Calculated properties

ScMnRhSi2 in I-4m2 by DFT-r2SCAN → highest spin moment in any atom-centred sphere 3.24 μ_B
tetragonal Bi5GeSr8 in I-4 by r2SCAN+rVV10 → size of the spin moment per germanium atom with spin-orbit interaction included 0.61 μ_B
cubic AlMnV6 in Pm-3 by DFT-r2SCAN → volume per atom 13.3 Å³ per atom
hexagonal GaMnPt in P-62m by DFT-r2SCAN → electric field gradient V_zz at Mn -1.96 ×10²¹ V/m², manganese electric field gradient (EFG) asymmetry parameter 0.21, Mn quadrupolar coupling constant C_Q (absolute value) 15.6 MHz, highest pure quadrupole resonance frequency of manganese 4.65 MHz, electric field gradient V_zz at Ga 7.07 ×10²¹ V/m², gallium electric field gradient (EFG) asymmetry parameter 0.13
rhombohedral Pt3Sc4 in R-3m by DFT-r2SCAN → unscreened Drude plasma frequency ħω_p 2.99 eV, smallest principal value of unscreened ħω_p 2.90 eV, energy of the lowest plasmon mode 12.04 eV, localized surface plasmon resonance quality factor −ε_1/ε_2 at 633 nm 0.44, solar absorptance at zero transmittance 45 %, visible light transmittance of a 10 nm film 40 %
Ca3Pt8In in R3m by DFT-r2SCAN → NN Pt–Pt separation 2.68 Å, first-neighbor distance r(Ca–Pt) 3.10 Å, first-neighbor distance r(Pt–In) 3.14 Å
tetragonal Ag8Al4La in I4/mmm by DFT-r2SCAN → Al 3p orbital occupancy per atom 2.6, band center ε_3p − E_F of occupied Al states -3.38 eV
NiSnS in P213 by DFT-r2SCAN → formation energy -0.42 eV/atom
orthorhombic HfNTi2 in Cmmm by DFT-r2SCAN → formation energy -1.12 eV/atom
tetragonal Br5Rb4Tl in I4/m by r2SCAN+rVV10 → electron effective mass along c 0.21 m0
monoclinic CCe2Cr2Si2 in C2/m by DFT-r2SCAN → volume per atom 18.0 Å³ per atom
orthorhombic IrMo2Rh5 in Amm2 by DFT-r2SCAN → average QTAIM atomic volume of Mo 12.4 Å³, average QTAIM atomic volume of Rh 14.3 Å³, average QTAIM atomic volume of Ir 16.2 Å³